{"compound": "Zn11P6S2", "space_group": "I-43m", "method": "DFT-HSE06", "computed bandgap [eV]": 1.58}
{"compound": "Al3Si4Sb3", "space_group": "No. 143", "method": "r²SCAN+rVV10", "computed bandgap [eV]": 0.19}
{"compound": "Ga2TiS5", "space_group": "No. 8", "method": "r²SCAN+rVV10", "computed bandgap [eV]": 0.00}
{"compound": "Co3AlO6", "space_group": "R3", "method": "DFT-HSE06", "computed bandgap [eV]": 3.84}
{"compound": "BaRhI6", "space_group": "P-1", "system": "no spin", "method": "DFT-r2SCAN", "computed bandgap [eV]": 1.41}
{"compound": "CuNiHfO4", "space_group": "No. 13", "method": "r²SCAN+U", "computed bandgap [eV]": 0.67}
{"compound": "NiAs-type magnesium telluride", "space_group": "No. 194", "method": "an optimally tuned hybrid with spin-orbit coupling", "computed bandgap [eV]": 1.58, "measured": "MgTe (phase not stated): band gap 3.5 eV (approximate value)"}
{"compound": "CaY2HfSe6", "space_group": "R3", "method": "DFT-r2SCAN", "computed bandgap [eV]": 2.21}
{"compound": "Cd2AlAsS2", "space_group": "No. 160", "method": "r²SCAN+rVV10", "computed bandgap [eV]": 1.57}
{"compound": "Na2HgSiO4", "space_group": "No. 7", "method": "DFT-HSE06", "computed bandgap [eV]": 3.12}
{"compound": "Fe3Sn", "space_group": "No. 59", "method": "DFT-r2SCAN", "computed bandgap [eV]": 0.00}
{"compound": "delta-aluminum oxide hydroxide", "space_group": "No. 31", "method": "DFT-HSE06", "computed bandgap [eV]": 7.95}
{"compound": "Ru3O4", "space_group": "No. 31", "method": "DFT-r2SCAN", "computed bandgap [eV]": 0.00}
{"compound": "PtInGaSe5", "space_group": "No. 15", "system": "no spin", "method": "r²SCAN+rVV10", "computed bandgap [eV]": 0.73}
{"compound": "CsGa3Te8Cl12", "space_group": "No. 6", "system": "start: HSE06", "method": "GW (G0W0 from HSE06)", "computed bandgap [eV]": 2.22}
{"compound": "Ba2AgTaO5", "space_group": "No. 63", "method": "DFT-r2SCAN", "computed bandgap [eV]": 2.21}